Computed values

The (21-34) surface of Bi6TeO12 (space group R-3) (ending in 2 O over 2 O and Bi6TeO4, from the bulk band edges) was studied in HSE06, where its electron affinity equals 2.84 eV.
The (001) surface of Ag2VO2(AsO4) (space group P-1) (ending in half a plane of O over Ag, from the bulk band edges) was studied in HSE06, where its ionization potential equals 7.57 eV.